DFT results

## rhombohedral ordered In0.4Ga0.4Al0.2P (R3m), (11-20)-oriented surface, 6.0 Å film
DFT-PBEsol results
E_surf: 0.81 J m⁻²